compound; space group; case; method; remark; bandgap at the r2SCAN peak stress [eV]
boron arsenide; F-43m, No. 216; uniaxial strain ε_zz, z ⊥ (100), ε_xx = ε_yy = ε_xy = 0; HSE06 on r2SCAN geometries; on a coarse k-mesh that may miss the band edges; 0.00
germanium nitride; P63/m, No. 176; β-Si3N4 type, [10-10] tension, other stress components relaxed; HSE06 on r2SCAN geometries; on a coarse k-mesh that may miss the band edges; 0.71